Computed values

compound & space group & case & functional & remark & result \\
\hline
hexagonal WMo2N3 & P63/mmc, No. 194 & under an applied pressure of 7.5 GPa & PBEsol & - & volume 9.6 Å3/atom \\
YGaN2 & R-3m & - & WC & - & me* 0.41 m_e \\
trigonal VSnSe4 & P-3m1, No. 164 & (0001) in-plane biaxial strain of -3.6%, no out-of-plane cell relaxation & PBE+D3(BJ) & - & theoretical band gap Eg 0.00 eV \\
Sr2RuHfO6 & I4/m & - & MACE-MPA-0 (machine-learned potential) & - & lowest Γ-point phonon frequency excluding acoustic modes (imaginary reported as negative) -36.35 1/cm \\
cubic antiperovskite Mn3ZnC & - & spin-polarized, FM & PBE & - & volume 11.6 Å3/atom \\
orthorhombic Pd4S5F3 & Imm2, No. 44 & - & PBE & - & longest S–neighbour distance in the first coordination sphere 2.503 Å \\
tetragonal Ag2FCl & P4/mmm, No. 123 & - & PBEsol & - & formation enthalpy -0.63 eV per atom \\
monoclinic CdZn3O4 & Pm, No. 6 & (001)-plane biaxial strain: +1.5% & HSE06 & doubtful: it includes the strain energy of another functional's geometry & strain energy per atom 8.744 meV per atom \\